Calculated properties

1. Cu3GeO4, thin (010)-oriented layer, about 11 Å thick, orientation given in the ordered crystal's axes, with selenium in place of the outermost oxygen: DFT-HSE06 calculated bandgap 0.00 eV
2. MgLaNO (100) (Pca2_1), 8.5 Å thick layer: HISS E_vac − E_VBM 4.35 eV
3. Ca3Ag2Zn (101) (P4/mmm), 3.4 Å thick layer: DFT (LDA) (remark: doubtful) DOS near EF (about ±0.2 eV) 0.860 states/eV per atom
4. Fe2P2O7 (010) (C2/m), 8.0 Å thick layer: DFT-HSE06 (remark: doubtful: the cells may differ in a second way, such as a distortion that only some of them made, so their differences needn't come from the stated change) electron affinity χ 2.18 eV
5. Mg2B (C2/m), (010) surface, 9.4 Å film: DFT (LDA) (remark: doubtful: it includes the strain energy of another functional's geometry) surface energy per unit area 1.42 J m-2
6. Ge3Si (001) (P2_1/m), 13.0-Å-thick slab passivated with hydrogen: r2SCAN+rVV10 E_vac − E_VBM 4.49 eV
7. K3Cl2I (P-3m1): MACE-MPA-0+D3(BJ) (machine-learned potential) average volume per atom 34.6 A^3/atom
8. TaIrSi (Pnma), neutral Si vacancy defect (v_Si), relative to the pure elements, supercell of 24 atoms: MACE-MPA-0 (machine-learned potential) ΔEf 3.03 eV